DFT results

## β-Ga2O3 (C2/m), C on O's site, on the O site with 4 Ga neighbours at a mean 2.01 Å, net spin 1 μB at charge -1 and 0 μB at charge -2, in a metastable form at charge -1
HSE06 results
remark: such values missed their lab check
Franck–Condon relaxation energy in charge state -1 after a vertical transition from charge state -2: 1.03 eV
Huang–Rhys factor for lattice relaxation after the charge-state change -2 → -1, evaluated in charge state -1: 25
effective harmonic phonon energy of the q = -1 potential energy curve in the -1/-2 configuration coordinate diagram: 35 meV
Franck–Condon relaxation energy in charge state -2 after a vertical transition from charge state -1: 1.14 eV
Huang–Rhys factor for lattice relaxation after the charge-state change -1 → -2, evaluated in charge state -2: 24
effective harmonic phonon energy of the q = -2 potential energy curve in the -1/-2 configuration coordinate diagram: 41 meV

## oxygen vacancy in amorphous indium–zinc oxide (In:Zn atomic ratio 1:5)
HISS + transition-state theory with r2SCAN prefactors results
remark: a learned potential made the glass; not checked against measurements
standard deviation across samples of the Arrhenius activation energy of defect diffusion, charge state +2, 100 to 400 °C: 0.23 eV

## amorphous form of InGaZnO4, Zn atom (bonded to 4 O; 3.52 Å from the defect) at an O vacancy (charge +2; the missing O was bonded to 2 In and 2 Zn; nearest metals Zn at 2.2 Å, In at 2.4 Å, In at 2.4 Å, Ga at 3.0 Å and Zn at 3.5 Å)
LAK on r2SCAN geometries results
remark: such values missed their lab check; a learned potential made the glass; includes a lasting rearrangement of the glass
QCC C_Q for Zn-67: 15.2 MHz

## α-AlF3(01-12) at its fivefold site, ligand transfer F* + SiHCl(CH3)2 → Cl* + SiHF(CH3)2, which hands Cl to a top Al atom (originally bonded to 5 F), 1.92 nm² cell
rev-vdW-DF2//r2SCAN+rVV10 results
remark: r2SCAN+rVV10 missed its lab check on barriers
ΔE‡ relative to the adsorbed state: 0.61 eV
E_TS relative to the separated reactants: -0.32 eV
backward barrier from the adsorbed product state: 0.39 eV

## GaP, missing Ga atom neighboring a H interstitial (v_Ga–H_i), minimum-energy configuration at every charge state
HSE06 results
remark: not checked against measurements
formation enthalpy change ΔH_f of the defect (q = -2, E_F = E_VBM) at -1.5% hydrostatic volumetric strain: -64 meV
formation enthalpy change ΔH_f of the defect (q = -2, E_F = E_VBM) at +1.5% hydrostatic volumetric strain: 47 meV
ΔE_f at -2% biaxial strain in the (001) plane, lowest-energy defect orientation, q = -2, E_F = E_VBM: -287 meV
ΔE_f at +2% biaxial strain in the (001) plane, lowest-energy defect orientation, q = -2, E_F = E_VBM: -229 meV
strain-induced shift in formation energy for the lowest-energy defect orientation, uniaxial stress along [110], -1% strain, q = -2, E_F = E_VBM: -154 meV
strain-induced shift in formation energy for the lowest-energy defect orientation, uniaxial stress along [110], +1% strain, q = -2, E_F = E_VBM: -60 meV

## WSi2 (I4/mmm), interstitial Al (Al_i) diffusion
r2SCAN results
net Bader charge of the Al atom in the transition state: 2.03 e
Al magnetic moment at the saddle point: 0.0 μ_B
relaxation volume ΔV_rel at the transition state: 22.2 Å^3
nearest aluminum-silicon distance at the transition state: 2.22 Å
nearest aluminum-tungsten distance at the transition state: 2.48 Å

## an isolated pair of neutral Kr and Hf atoms, lowest electronic state found, classical scattering by the repulsive part of the potential, Hf striking Kr at rest, by laboratory energy
scalar-relativistic r2SCAN results
remark: not checked against measurements
nuclear stopping cross-section ε_n at an incident energy of 313 eV: 695 eV Å²
nuclear stopping cross-section ε_n at an incident energy of 939 eV: 1300 eV Å²
nuclear stopping cross-section ε_n at an incident energy of 3130 eV: 2400 eV Å²
nuclear stopping cross-section ε_n at an incident energy of 9390 eV: 4010 eV Å²

## Ru(0001)-p(2×2)-O (θ = 1/4, hcp sites), C atom (bonded to 3 H and Si; one of 3 alike) of intact adsorbed SiMe3Cl, adsorbate coverage of 0.99 per nm²
r2SCAN on r2SCAN+rVV10 geometries results
remark: at best metastable, as a reacted form is lower
ground-state Bader charge of C: -0.81 e
range (max − min) of C 1s shifts over like atoms in the initial-state approximation: 0.15 eV

## gaseous Ni(PH3), name: (phosphine)nickel
PBE0-D3(BJ)//ωB97X-D3(BJ) results
remark: not checked against measurements
ionization energy (adiabatic): 5.99 eV
negative-ion vertical detachment energy: 1.00 eV

## amorphous TiO2 with 4.1 OH/nm², tetrakis(dimethylamido)hafnium adsorbed on a full inhibitor layer of acetylacetone (enol) (bound by Hacac + OH* → C5H7O2* + H2O; 2.0 per nm²), A = 1.46 nm², P = 10 Pa
transition-state theory on rev-vdW-DF2//r2SCAN+rVV10 results
remark: not checked against measurements; one patch of a glass that a learned potential made; with estimated vibrations
log10 of the fractional coverage of physisorbed or chemisorbed intact molecules in equilibrium with the gas at 250 °C, not counting reactions: -12.4

## amorphous SiO2 with 4.1 OH/nm², bis(cyclopentadienyl)cobalt adsorbed on a full inhibitor layer of acetic acid (bound by AcOH + OH* → C2H3O2* + H2O; 3.4 per nm²), less one molecule per cell,, slab cell with a surface area of 1.45 nm²
transition-state theory on rev-vdW-DF2//r2SCAN+rVV10 results
remark: not checked against measurements; one patch of a glass that a learned potential made; the slab has a lower form; with estimated vibrations
Arrhenius activation energy for molecular desorption (250 °C): 0.46 eV
log10 k_des (k_des in s⁻¹) for desorption of the intact molecule at 150 °C: 10.7
log10 k_des (k_des in s⁻¹) for desorption of the intact molecule at 250 °C: 11.8
log10 k_des (k_des in s⁻¹) for desorption of the intact molecule at 350 °C: 12.5

## AlH(hfac) species adsorbed on a (111)-oriented iridium surface, hfac: hexafluoroacetylacetonate
rev-vdW-DF2 results
remark: a bond is so stretched that an adsorbate may be little more than its pieces; some starts fell apart, so it may be short-lived
q_Bader(ads): 0.54 e
work function change upon adsorption at one adsorbate per 1.61 nm²: -0.16 eV
highest harmonic vibrational frequency of the adsorbate: 3042 cm⁻¹

## hafnon (HfSiO4), N-on-O substitution neighboring a P-on-Si substitution (NO–PSi), charge -2, Cs symmetry, local vibrational mode: the highest of 3, mainly a stretch of P-N
r2SCAN results
remark: its lab check passed, but had no case like this; may lie within the host's longitudinal optical band
harmonic ¹⁴N → ¹⁵N isotope shift for the defect N atom: -21.7 cm⁻¹

## gas-phase dissociation ZnCl(Me-amd)⁻ → Zn(Me-amd)⁻ (rearranged) + Cl, Me-amd: N,N'-dimethylacetamidinato
ωB97M-V//ωB97X-D3(BJ) results
remark: not checked against measurements
dissociation energy (T = 0 K): 3.42 eV

## amorphous In-Ga-Zn oxide (In:Ga:Zn = 1:2:1), Ga atom (neighbours O at 1.84, 1.87, 2.02 and 2.08 Å; H at 1.60 Å; nearest metal Ga at 3.08 Å; 1.6 Å from the defect) at interstitial H (charge -1; as H on metal; nearest metals Ga at 1.6 Å, Ga at 2.4 Å, Ga at 2.7 Å, Ga at 2.8 Å and Zn at 3.4 Å)
HSE06 ΔSCF on r2SCAN geometries results
remark: not checked against measurements; a learned potential made the glass; usually not the lowest form at this charge; without the cell's charged background, about 0.2 eV higher per unit of positive charge
Ga 2p chemical shift in binding energy, referenced to the average of all Ga sites in the defect-free film: -0.56 eV

## the reaction TiCl* + H* → Ti* + HCl* on Si-terminated C49-TiSi2(021) (axes a < c < b)
harmonic transition-state theory on rev-vdW-DF2 results
remark: this method missed its lab check on barriers
log10(k_f/s⁻¹) at 200 °C, per site at unit coverages: -12.8
log10(k_f/s⁻¹) at 300 °C, per site at unit coverages: -8.3
log10(k_f/s⁻¹) at 400 °C, per site at unit coverages: -5.0
log₁₀(k_−1/s⁻¹), reverse step, per site with θ = 1 for each reacting adsorbate, T = 300 °C: 11.5

## cuprite Cu2O, Cl-on-O substitution neighboring a H interstitial (Cl_O–H_i), minimum-energy configuration at every charge state
DD-r2SCAN results
remark: not checked against measurements
relaxation volume of the defect with charge 0: 7.8 Å^3
min. slope of formation energy vs. (001) biaxial tensile strain across orientational variants of the defect, charge 0: -24 meV/%
maximum dE_f/dε over defect orientations for biaxial tensile strain in the (001) plane, charge state 0: -6 meV/%
minimum ∂E_form/∂ε over orientations, uniaxial tension along [110] with lateral relaxation, charge state 0: -46 meV/%
strain derivative of the defect formation energy for uniaxial stress along [110] (tensile strain positive), charge state 0, maximum over defect orientations: 36 meV/%

## 4H-SiC, Mo-on-Si substitution (MoSi), polytype 4H, quasicubic silicon site, charge-neutral with 2 unpaired electrons, 1×10^20 defects per cm³, mean over all directions
HSE06 (partly with r2SCAN force constants) + T-matrix and Boltzmann transport results
remark: the same calculation in r2SCAN missed its lab check; leaves out scattering by the defect's spin or reorientation; from a small supercell, whose images affect the defect strongly
lattice thermal conductivity (T = 300 K, boundary mean free path Λ_b = 20 nm): 26.5 W/mK
lattice thermal conductivity (T = 300 K, boundary mean free path Λ_b = 100 nm): 57.1 W/mK
lattice thermal conductivity (T = 300 K, boundary mean free path Λ_b = 1000 nm): 92.6 W/mK

## clean (110) surface of molybdenum, surface Mo atom (bonded to 10 Mo, and to C of the adsorbate; level with the adsorbate-free surface's top heavy atom) beside intact adsorbed benzaldehyde, adsorbate coverage of 0.89 per nm²
r2SCAN ΔSCF on r2SCAN+rVV10 geometries results
remark: its lab check passed, but had no case like this
Mo 3d5/2 BE (vs. E_F, one-point calibration to experiment): 227.72 eV
XPS chemical shift of Mo 3d5/2 from the substrate component: -0.18 eV
Mo 3d5/2 core-level shift excluding final-state screening, relative to the same line of the substrate: -0.07 eV
final-state (screening) contribution to the Mo 3d5/2 binding energy shift from the substrate line: -0.11 eV

## free-standing (011) slab of monoclinic (P21/c) HfO2 with 8 cation layers, after adsorption of 2 H2O per 37 Å² on each of the two surfaces
LDA on r2SCAN+rVV10 geometries results
remark: not checked against measurements
E_form from bulk monoclinic P21/c and free molecular H2O at 0 K: 22.3 meV per cation

## clean (110) surface of tungsten, C atom (in C10H10Hf; bonded to H, 2 C and Hf; one of 7 alike) of reacted HfCp2Me2 (split into C10H10Hf (on W) and 2 × CH3 (on W)), adsorbate coverage of 0.88 per nm²
RPBE ΔSCF on r2SCAN+rVV10 geometries results
remark: its lab check passed, but had no case like this; other products may be lower
C 1s BE (vs. E_F, one-point calibration to experiment): 284.64 eV

## the gas-phase reaction TiCl4(NMe3) → TiCl4 + NMe3
a collision-limit estimate on r2SCAN-D4//PBE0-D3(BJ) results
remark: not checked against measurements
log₁₀ of the upper-bound high-pressure-limit rate coefficient in s⁻¹ at 200 °C: 11.9

## Ge (Fd-3m) with Bi on 3.12% of the Ge sites (1.4×10²¹ cm⁻³), periodic array of neutral dopants, at the undoped r2SCAN lattice, no spin-orbit coupling, conduction band edge taken at L
HSE06 on r2SCAN geometries results
remark: this method missed its lab check
increase in the optical gap ΔE_g,opt (undoped host, rigid bands, equal electron density): 0.596 eV
optical effective mass of the undoped host in the rigid-band approximation at the same electron concentration: 0.203 m0
unscreened Drude plasma frequency of the pure host with equivalent rigid-band electron doping: 3.05 eV

## amorphous Y2Si2O7, reaction Y-O + H2O → Y-OH + H-O of one molecule with one Y-O bond, at one 2.31 Å bond picked as typical, with the attacked Y bonded to 7 O, and the leaving O to 1 Si and 2 Y at angles of 87° and 127° to the bond, with the molecule beside it, before it reacts
r2SCAN+rVV10 results
remark: a learned potential made the glass; other bonds change too
net charge on the attacked Y by Bader partitioning: 2.24 e
net atomic charge of the leaving O from Bader analysis: -1.56 e
QTAIM charge of the molecule's O atom: -1.36 e
transferred-H Bader charge: 0.64 e

## gas-phase dissociative electron attachment e⁻ + HfCpMe2 → HfCpMe + CH3⁻
r2SCAN-D4//ωB97X-D3(BJ) results
remark: not checked against measurements
thermochemical onset at 0 K: 3.19 eV

## decomposition of adsorbed SiCl2OC(CH3)(CHC(CH3)(O)) to adsorbed acetylacetonate and adsorbed SiCl2 on the ruthenium/silicon-terminated (110) face of RuSi in the CsCl structure, acac: acetylacetonate
harmonic transition-state theory on optB88-vdW//rev-vdW-DF2 results
remark: the same calculation in rev-vdW-DF2 missed its lab check on barriers
log₁₀ of the forward rate constant k_f (s⁻¹) at 200 °C: 1.3
log₁₀ of the forward rate constant k_f (s⁻¹) at 300 °C: 3.3
log₁₀ of the forward rate constant k_f (s⁻¹) at 400 °C: 4.7
log₁₀(k_−1/s⁻¹), reverse step, per site with θ = 1 for each reacting adsorbate, T = 300 °C: 7.9

## decomposition of surface-bound NH3 to surface-bound NH2 and hydrogen adatom on Rh(211)
harmonic transition-state theory on rev-vdW-DF2 results
remark: this method missed its lab check on barriers
log₁₀ of the forward rate constant k_f (s⁻¹) at 200 °C: 4.2
log₁₀ of the forward rate constant k_f (s⁻¹) at 300 °C: 5.6
log₁₀ of the forward rate constant k_f (s⁻¹) at 400 °C: 6.5
log₁₀(k_−1/s⁻¹), reverse step, per site with θ = 1 for each reacting adsorbate, T = 300 °C: 2.5
log10 of the reactive sticking probability at 300 °C: -0.1

## c-BAs, C-on-As substitution (CAs), best-case growth conditions for incorporation, μ_C = 0 eV and μ_As = 0 eV with the elemental standard states as zero
r2SCAN with HSE06 band edges + a hydrogenic model with r2SCAN's band mass results
remark: not checked against measurements
formation energy at the VBM for charge state 0: 2.41 eV

## gaseous MgCp(NEtMe)
PBE0-D3(BJ) results
coordination bond length Mg-C, central atom to ligand: 2.312 Å
coordination bond length Mg-N, central atom to ligand: 1.904 Å
intrinsic atomic orbital partial charge on the central magnesium: 1.68 e
Bader charge of the central Mg atom: 1.69 e

## gaseous Ti(OMe)3, name: trimethoxotitanium
CCSD(T)//ωB97X-D3(BJ) results
remark: not checked against measurements; a large triples correction
first vertical ionization energy: 6.80 eV

## iron–nickel neutral-atom pair in isolation, lowest electronic state found, head-on collision, vs. center-of-mass energy
scalar-relativistic MP2 results
remark: not checked against measurements
distance of closest approach at 100 eV: 0.917 Å
distance of closest approach at 300 eV: 0.715 Å
distance of closest approach at 3000 eV: 0.3695 Å

## individual Mg atom on free-standing graphene with a pore-6 defect (six atoms of one ring removed), its 6 edge atoms each decorated with a single F
r2SCAN+rVV10 results
remark: not checked against measurements; a trap on the path costs more to leave
out-of-plane migration barrier through the layer from the landing site: 0.04 eV